DFT-r2SCAN gives CrRu5Si4 in P4/mmm (remark: not the ground state) a magnetic moment per atom of 0.3 μ_B/atom.
DFT (LDA) gives Hf5MoCo4 in P4/mmm (shear strain of +1.5% between the [100] and [001] directions) a magnetic moment per atom of 0.1 μ_B/atom.
DFT-r2SCAN gives CrV2ZnN in P4/mmm (remark: doubtful) a magnetic moment per atom of 0.1 μ_B/atom.
PBEsol+SOC gives Fe3Co2 in I4/mmm a magnetic moment per atom of 2.2 μ_B/atom.